Crystal & Case & Method & Remark & ¹⁷O isotropic hfcc [MHz] & Smallest-magnitude principal value of the ¹⁷O hyperfine tensor [MHz] & Intermediate-magnitude principal component of the oxygen-17 hyperfine interaction [MHz] & Largest-magnitude principal component of the oxygen-17 hyperfine interaction [MHz] \\
\hline
amorphous In-Ga-Zn oxide (In:Ga:Zn = 3:2:1) & O atom (neighbours Ga at 1.82 Å (which has 3 O), Ga at 1.89 Å (4 O), In at 2.12 Å (6 O); 3.03 Å from the defect) at an O vacancy (charge +1; the missing O was bonded to 1 In and 2 Ga; nearest metals In at 2.1 Å, Ga at 2.2 Å, Ga at 2.4 Å, Ga at 3.2 Å and In at 3.8 Å) & r2SCAN & not checked against measurements; a learned potential made the glass; this form is never the stable one in HSE06 & -71.2 & -60.3 & -60.4 & -92.8 \\